First-principles data

We ran DD-r2SCANH on F1 I1 O2 (Cc) (+2% equibiaxial strain in (010)) and found that its computed band gap is 4.50 eV.
When Al2 Ga2 P3 Sb1 (R3m) is calculated with DFT-r2SCAN, the lowest zone-center optical phonon frequency (negative if imaginary) is 54.37 1/cm, the directionally averaged lattice thermal conductivity κL at 300 K is 23.21 W/(m K), the κph(300 K) perpendicular to the c axis is 27.41 W/(m K) and the isotopically pure lattice thermal conductivity κ_pure at 300 K, averaged over x, y and z is 23.83 W/(m K).
We ran r2SCAN+rVV10 on Pd1 Pt1 Se3 Te3 Ti1 (R3) and found that its formation energy is -0.55 eV atom⁻¹.
We ran DD-PBE0 on F8 Mg1 Nb1 O2 V1 (Cm) (uniaxial strain ε = +3.6% along [100]) and found that its computed band gap is 7.67 eV.
When V3Ta2TiC6 (P4mm) is calculated with SevenNet-0 (machine-learned potential), the G_VRH is 89.93 GPa, the modulus of elasticity (Hill average) is 245.8 GPa, the elastic stiffness coefficient c11 is 417.1 GPa, the elastic stiffness coefficient c12 is 289.4 GPa, the elastic stiffness coefficient c13 is 194.0 GPa and the elastic stiffness coefficient c33 is 587.0 GPa.
When C1 N4 Si2 (Aea2) (-1% equibiaxial strain in (001)) is calculated with DFT-PBEsol, the ε(0) is 6.8.
We ran HSE06+D3(BJ) on zirconium titanium platinum sulfide (ZrTiPtS6) (P3m1) and found that its lowest zone-center optical phonon frequency (negative if imaginary) is 35.49 1/cm.
When strontium calcium tin sulfide (Sr3Ca3SnS8) (R-3m) (uniaxial strain ε = +3% along [11-20]) is calculated with PET-OMAD-S (machine-learned potential), the strain energy Es is 4.603 meV per atom and the stress along the uniaxial loading direction (positive for tension) is 1.940 GPa.